Simulation summary

Task: estimate the DFT (PBEsol) result for SnSiO4 (space group C2221).
Answer: Hill-averaged shear modulus GH 15.78 GPa, Young's modulus (Voigt–Reuss–Hill average) 30.52 GPa, highest Γ-point phonon frequency of the simulation cell 1036 cm-1, longitudinal wave velocity of the polycrystalline aggregate 2.918 km s⁻¹, polycrystalline transverse sound velocity 2.096 km s⁻¹ and elastic Debye temperature θD 266.6 K

Q: What does EAM (force field) give for Pd2Au3 (space group C2/m)?
A: The Hill-averaged shear modulus GH is 34.76 GPa and the Young's modulus (Voigt–Reuss–Hill average) is 97.80 GPa.

Q: What does DFT (PBEsol) give for In5AlAs4P2 (space group Pmm2)?
A: The Hill-averaged shear modulus GH is 30.34 GPa, the Young's modulus (Voigt–Reuss–Hill average) is 78.24 GPa, the highest Γ-point phonon frequency of the simulation cell is 365.4 cm-1, the mixing energy relative to In5AlP6 and In5AlAs6 in the Pmm2 structure is 4.735 meV atom⁻¹, the Hill-averaged Poisson ratio is 0.290 and the estimated Vickers hardness (empirical correlation) is 4.581 GPa.

Task: estimate the DFT (PBE) result for ordered Sr0.25Ca0.75 (space group Pm-3m) (remark: doubtful: differences from other cells or methods may come from unequal k-meshes, smearings or other settings).
Answer: Hill-averaged shear modulus GH 6.69 GPa, Young's modulus (Voigt–Reuss–Hill average) 17.56 GPa, Hill-averaged Poisson ratio 0.313, longitudinal wave velocity of the polycrystalline aggregate 3.586 km s⁻¹, polycrystalline transverse sound velocity 1.871 km s⁻¹ and elastic Debye temperature θD 175.0 K